Computed values

Compound  Symmetry  Theory  Remark  vt (polycrystal) [km s⁻¹]  Debye temperature ΘD from the average sound velocity [K]
CoNiCu5  C2/c  MACE-MPA-0 (machine-learned potential)  -  2.554  375.7
CaEuFe₄Si₄  #65  PET-OMat-S (machine-learned potential)  -  3.276  432.3
RhNiPt3  Cm  MACE-MPA-0 (machine-learned potential)  -  2.174  298.0
Cs2NaLiTeSe  I212121  DFT (r2SCAN)  -  1.467  148.7
Cu2Ga4P2Se3S  C2  DFT (r2SCAN)  -  2.836  342.6
Pt₆Al₅In₃Si  #146  MACE-MPA-0 (machine-learned potential)  -  2.065  266.5
MnBeTe₂  #8  DFT (r2SCAN)  not the ground state  2.126  235.7
Ba2ZnCdO2S2  Cm  SevenNet-0+D3(BJ) (machine-learned potential)  -  1.984  233.9
Y₆PbGeC₂  #225  DFT (r2SCAN)  -  3.293  380.6
In5N2PAs2  Imm2  DFT (PBEsol)  -  2.329  278.2
Y₁₀CdAg  #139  PET-MAD-S 1.6 (machine-learned potential)  -  2.057  218.3
BaSrAgCuO4  Pmmm  SevenNet-0 (machine-learned potential)  -  2.409  321.1